Computed values

crystal, space group, functional, elastic constant (C11) [GPa], elastic constant (C12) [GPa], elastic constant (C13) [GPa], elastic constant (C22) [GPa], elastic constant (C23) [GPa], elastic constant (C33) [GPa]
BaYCr2O8, C2, r2SCAN+U, 72.4, 43.4, 34.7, 80.5, 35.7, 106